indium at the Σ3 (111)[1$\bar{1}$0] symmetric tilt grain boundary in fcc copper, most energetically favourable site, 1 impurity atom per 0.66 nm² by DFT (r2SCAN) → r$_{min}$(In–Cu) measured from the solute 2.60 angstrom, QTAIM charge of the In solute 0.42 e, volume of the Voronoi polyhedron around the In solute 12.6 Å3